First-principles data

[HSE06-D3(BJ)//r2SCAN+rVV10 with a ωB97M-V cluster correction] diamond(100)-(2×1), with one H on each dimer atom, etch step (*C)2(*CH)CH + HCl(g) → (*C)2(*CH)CCl + H2(g) (HCl replacing H), 1.01 nm² cell (remark: not checked against measurements): adsorption energy before reaction (negative if bound) = -0.14 eV, reaction energy (from the separated reactants to the separated products) = 0.62 eV, reaction energy (from the separated reactants to the adsorbed products, before desorption) = 0.57 eV, desorption energy of the gaseous product = 0.05 eV
[r2SCAN on HSE06 geometries] gallium monophosphide, As-on-Ga substitution, charge -1, spin 1/2, about C3v symmetry, nucleus: P with 3 Ga at 2.32 Å, 3.17 Å from the atom with the most spin: net spin on the atom (in its Voronoi cell) = 0.036 electrons